DFT results

N_O near the SiO$_2$/GaN polar-face interfaces, 1.3 Å into the amorphous SiO2 from interface 1, the Ga face, (0001), of GaN against SiO2, at a site bonded to 1 Ga + 1 Si, Fermi level at the VBM of GaN, against N2 molecules and O2 molecules by DFT (r2SCAN) (remark: one site in one model; includes a wider rearrangement of the stack; not converged with the cell's size; not checked against measurements) → defect formation energy in charge state +3 3.57 eV
tantalum substituting for hafnium near the interface of amorphous HfO$_2$ on amorphous SiO$_2$, 0.1 Å into the amorphous HfO2 from interface 2, at a site bonded to 7 O, Fermi level at the VBM of amorphous HfO2, against bcc Ta and hcp Hf by DFT (r2SCAN) (remark: one site in one model; includes a wider rearrangement of the stack; not checked against measurements) → defect formation energy in charge state +1 -0.30 eV, defect formation energy in charge state 0 3.31 eV, defect formation energy in charge state -1 6.50 eV
SiHCl2 adsorbed on Si-terminated tetragonal WSi2(112) precovered with 12.9 O per nm², 1.24 nm² cell by r2SCAN+rVV10//rev-vdW-DF2 (remark: the same calculation in rev-vdW-DF2 missed its lab check on clean surfaces; the surface itself rearranges; may include a further rebuilding of the surface) → formation energy relative to HCl(g), SiH$_4$(g) and H$_2$(g) -2.03 eV
chemisorbed atomic H on an Ru(10$\bar{1}$5) surface carrying 1.2 × 10¹⁴ cyclohexa-1,3-diene molecules per cm², 1.69 nm² cell, chd: 1,3-cyclohexadiene by r2SCAN+rVV10//rev-vdW-DF2 (remark: the same calculation in rev-vdW-DF2 missed its lab check on clean surfaces) → formation energy E$_f$ with respect to gaseous H$_2$ -0.75 eV
Si vacancy near the Si$_3$N$_4$/Si(001) interface, 3.8 Å into the Si from interface 1, at a site bonded to 4 Si, Fermi level at the VBM of Si, against Si by hybrid DFT (HSE06) (remark: one site in one model; the defect moves or rebonds away from this site; includes a wider rearrangement of the stack; not converged with the cell's size; not checked against measurements) → defect formation energy in charge state -2 4.68 eV
gallium vacancy near the heterointerface of pseudomorphic Al$_{0.25}$Ga$_{0.75}$N grown on GaN(0001), 3.5 Å into the Al0.25Ga0.75N from interface 2, the N face, (000-1), of GaN against Al0.25Ga0.75N, at a site bonded to 4 N, Fermi level at the VBM of GaN, against α-Ga by HISS (remark: one site in one model; the defect moves or rebonds away from this site; includes a wider rearrangement of the stack; a hybrid's energy for a metal is a doubtful reference; not checked against measurements) → defect formation energy in charge state +4 4.86 eV, defect formation energy in charge state +3 5.30 eV, defect formation energy in charge state +2 6.57 eV
interstitial F in amorphous InGaZnO4, at a site where it rests at charge -1 as a fluoride ion, with F bonded to Ga at 1.94 Å, Zn at 2.00 Å, Fermi level at the conduction band minimum, against ½F2 by DFT (r2SCAN) (remark: a learned potential made the glass; not checked against measurements; one site in one model; includes a lasting rearrangement of the glass) → formation energy in charge state -1 -3.20 eV
a-In-Ga-Zn-O (In:Ga:Zn = 3:1:2) containing an O_i defect, at a site where it rests at charge 0 as a peroxide ion, with O bonded to Zn at 1.99 Å, In at 2.29 Å, In at 2.36 Å, and O bonded to In at 2.15 Å, In at 2.48 Å, Fermi level at the conduction band minimum, against ½O2 by HSE06 (relaxed in HSE06) (remark: a learned potential made the glass; not checked against measurements, and a related check on crystals missed; one site in one model) → formation energy in charge state 0 1.17 eV, formation energy in charge state -1 0.55 eV, formation energy in charge state -2 -0.63 eV
interstitial O in amorphous In-Ga-Zn oxide (In:Ga:Zn = 2:1:2), at a site where it rests at charge 0 as a peroxide ion, with O bonded to Zn at 2.00 Å, In at 2.14 Å, and O bonded to Zn at 1.93 Å, In at 2.27 Å, Fermi level at the conduction band minimum, against ½O2 by DD-PBE0 (remark: a learned potential made the glass; not checked against measurements, and a related check on crystals missed; one site in one model; includes a lasting rearrangement of the glass) → formation energy in charge state -2 -0.77 eV
SiHCl$_2$ on Co/Si-terminated CoSi(100) with 13.7 preadsorbed Si atoms per nm², 1.17 nm² cell by RPBE//rev-vdW-DF2 (remark: the same calculation in rev-vdW-DF2 missed its lab check on clean surfaces) → formation energy relative to HCl(g), SiH$_4$(g) and H$_2$(g) -1.95 eV, change in adsorbate binding energy from the clean surface (positive = weakened, negative = strengthened) 0.06 eV
Ti(CH3CH(CH2)O)(CH3CH(CH3)O)3 adsorbed on Si/Ti-terminated Ti5Si3(0001) by optB88-vdW//rev-vdW-DF2 (remark: the same calculation in rev-vdW-DF2 missed its lab check; the program warned about an electronic state) → formation energy referenced to solid Ti and gas-phase CH$_4$, H$_2$O and H$_2$ -0.04 eV
Hf(NH3)CpCl3 adsorbed on Hf/N-terminated HfN(100) by r2SCAN+rVV10//rev-vdW-DF2 (remark: the same calculation in rev-vdW-DF2 missed its lab check; an adsorbate's ring lies on the surface, and has nearly left its metal) → energy of formation from Hf(s), CH$_4$(g), HCl(g), NH$_3$(g) and H$_2$(g) -4.46 eV
CCHCHCHC adsorbed on the Ir(111) surface precovered with 3.9 × 10^14 N atoms/cm², 1.03 nm² cell by RPBE//rev-vdW-DF2 (remark: the same calculation in rev-vdW-DF2 missed its lab check on clean surfaces) → formation energy relative to CH$_4$(g) and H$_2$(g) 6.80 eV, change in adsorbate binding energy from the clean surface (positive = weakened, negative = strengthened) 0.76 eV
SiH$_3$ adsorbed at 1.8 C$_6$H$_6$ nm⁻² precoverage on the Si-terminated tetragonal MoSi$_2$(112) surface, 1.65 nm² cell by rev-vdW-DF2 (remark: this method missed its lab check on clean surfaces; an adsorbed state may be short-lived) → formation energy relative to SiH$_4$(g) and H$_2$(g) -0.60 eV
Sb-for-Si substitution in the near-interface region of SiO$_2$ on polar-oriented 4H-SiC, 1.3 Å into the 4H-SiC from interface 2, the C face, (000-1), of 4H-SiC against SiO2, at a site bonded to 4 C, Fermi level at the VBM of 4H-SiC, against rhombohedral Sb and Si by hybrid DFT (HSE06) (remark: one site in one model; not checked against measurements) → defect formation energy in charge state +1 1.97 eV, defect formation energy in charge state 0 5.70 eV
Cl_i in a-Ga-Zn-O (Ga:Zn = 2:1), at a site where it rests at charge -1 as a chloride ion, with Cl bonded to Zn at 2.31 Å, Zn at 2.40 Å, Fermi level at the conduction band minimum, against ½Cl2 by hybrid DFT (HSE06) (remark: a learned potential made the glass; not checked against measurements; one site in one model) → formation energy in charge state -1 -1.35 eV